DFT results

| compound | symmetry | system | method | remark | result |
|---|---|---|---|---|---|
| ScAu4Al | F-43m | - | HSE06 hybrid DFT | - | computed Eg 0.00 eV |
| AgAlSe2 | P-4m2 | - | rSCAN | doubtful: it includes the strain energy of another functional's geometry | heat of formation -0.71 eV per atom |
| layered LiRhO2 | R-3m | - | PBEsol+DMFT | - | maximum long-time d-shell magnetic moment in the paramagnetic phase 0.030 μB; max. d-shell μ_inst 0.987 μB |
| Cs2La2SSe3 | P3m1 | (0001)-plane biaxial strain: +1.5%, cell clamped out of plane | r2SCAN meta-GGA | - | mean nearest-neighbor separation 3.186 Å; distance from lanthanum to the closest atom in its first coordination shell 2.972 Å; maximum first-shell bond length around lanthanum 3.063 Å |
| Mg4SnSiO8 | F-43m | - | SCAN | - | heat of formation -2.81 eV per atom |
| InZnGa6 | P4/mmm | - | HSE06 hybrid DFT | - | heat of formation 0.07 eV per atom |
| InGa6Sb5As2 | R3m | - | HSE06 hybrid DFT | doubtful: it includes the strain energy of another functional's geometry | heat of formation -0.28 eV per atom |
| Zn5STe4 | I-4m2 | - | PET-OMAD-S (machine-learned potential) | without LO-TO splitting | highest optical phonon frequency at Γ 264 cm-1 |